First-principles data

At the r2SCAN+rVV10 level, the band of the rock of CH3 bonded to Si (the highest in wavenumber of 3 such; 3 modes per cell) at the reacting site after the step Hf-O-H* + SiMe3(NMe2) → Hf-O-SiMe3* + HNMe2 (earlier: HfCl4 binds at O-H and loses Cl as HCl, then H2O replaces the grafted group's Cl with OH, releasing HCl (three times)) on (101) surface of α-cristobalite SiO$_{2}$ with 4.9 Q³ silanols/nm² (1.6 nm² supercell) (remark: such values missed their lab check in r2SCAN+rVV10; the product may have lower forms) shows an intensity-weighted mean harmonic frequency of 861 cm⁻¹ and a harmonic frequency ω of the deuterated analog (D for H) of 741 cm⁻¹.